[r2SCAN+rVV10] hydrogenated amorphous carbon (a-C:H) with 36% H (modelled as C96H54), reaction C=C + NH3 → C(NH2)-CH of one molecule with one C=C bond, at one 1.34 Å bond picked as typical, with the attacked C bonded to 1 H and 2 C, and the double bond's other C to 3 C at angles of 117° and 126° to the bond, with the molecule beside it, before it reacts (remark: the glass is a bond-switching model): QTAIM charge of the attacked C center = -0.17 e, Bader charge of the other carbon atom of the double bond = 0.10 e, Bader charge on the N atom of the molecule = -1.19 e, Bader charge on the transferred H atom = 0.41 e